{"formula": "substitutional nitrogen impurity (N_O) in amorphous In-Ga-Zn-O of composition In:Ga:Zn = 1:1:4", "case": "at an O site originally bonded to Ga at 1.83 Å, Zn at 1.98 Å, In at 2.05 Å, Fermi level at the conduction band minimum, against ½N2 and ½O2", "xc": "HSE06", "remark": "a learned potential made the glass; not checked against measurements, and a related check on crystals missed; one site in one model", "energy of formation for charge state +1 [eV]": 5.38, "energy of formation for charge state -1 [eV]": 4.34}
{"formula": "oxygen vacancy with incorporated sulfur near the interface between amorphous HfO2 and the amorphous InGa3Zn2O8 beneath it", "case": "0.2 Å into the amorphous HfO2 from interface 1", "xc": "HSE06", "remark": "one site in one model; a metastable level; includes a wider rearrangement of the stack; its depth differs with its charge; this method missed its lab check", "ε(+3/+2) − E_VBM, a-InGa3Zn2O8 [eV]": 1.81}
{"formula": "gas-phase dissociative electron attachment e⁻ + AlCl2(OtBu) → AlCl2⁻ + OtBu", "xc": "ωB97M-V//ωB97X-D3(BJ)", "remark": "not checked against measurements", "thermochemical threshold Eth(0 K) [eV]": 2.56}
{"formula": "YGa2", "sg": "#191", "case": "r2SCAN structure", "xc": "r²SCAN with spin–orbit coupling + Boltzmann transport with a constant mean free path", "remark": "the same calculation in r2SCAN missed its lab check; the lattice has imaginary phonons at 295 K in one or more functionals", "apparent carrier density 1/(e·abs(⟨RH⟩)) at 295 K [×10²² cm⁻³]": 8.74, "μH/λ at 295 K (mean free path λ in nm) [cm²/(V s)]": 0.455}
{"formula": "diamond cubic Si", "sg": "Fd-3m", "case": "Al on Si's site next to Al on Si's site, in its lowest form at each charge", "xc": "HSE06", "remark": "the pair may not be bound", "E_f(strained) − E_f(unstrained) for q = -2 at EF = E_VBM, hydrostatic ΔV/V0 = -1.5% [meV]": 99, "E_f(strained) − E_f(unstrained) for q = -2 at EF = E_VBM, hydrostatic ΔV/V0 = +1.5% [meV]": -100, "change in defect formation energy at -1% strain under uniaxial stress along [110] for charge state -2, most favorable orientation, Fermi level at the VBM [meV]": -110, "change in defect formation energy at +1% strain under uniaxial stress along [110] for charge state -2, most favorable orientation, Fermi level at the VBM [meV]": -120}
{"formula": "migration of the H atom deeper into Cu at its (111) surface", "case": "the most weakly bound atom of an adsorbed layer of 9.9 H atoms/nm² (5 per cell), with the others left on the surface, from its most stable site on the surface to that up to 2.15 Å deep", "xc": "BEEF-vdW on rescaled rev-vdW-DF2 geometries", "remark": "not checked against measurements; the saddle leads to a state with another adatom moved", "overall electronic energy barrier (w/o ZPVE) [eV]": 0.73}
{"formula": "melt-quenched amorphous InGaZnO4 (quench rate 3 K/ps)", "case": "O atom (of a hydroxyl; neighbours Zn at 2.05 Å (which has 5 O), Zn at 2.08 Å (5 O), In at 2.34 Å (5 O); H at 0.973 Å; 0.97 Å from the defect) at interstitial H (charge +1; as a hydroxyl; nearest metals Zn at 2.5 Å, Zn at 2.6 Å, In at 2.7 Å, Zn at 2.9 Å and Zn at 3.0 Å)", "xc": "HSE06 on r²SCAN geometries", "remark": "such values missed their lab check; a learned potential made the glass", "C_Q(¹⁷O) [MHz]": -6.48, "asymmetry parameter η of the electric field gradient tensor": 0.56}
{"formula": "diamond-cubic germanium", "sg": "#227", "case": "substitutional Co impurity (Co_Ge)", "xc": "r²SCAN with HSE06 band edges", "remark": "an unsure finite-size correction; unreliable, as a larger cell changes the relaxation energy greatly; this method missed its lab check on levels", "average phonon energy for electron capture in charge state 0 [meV]": 23}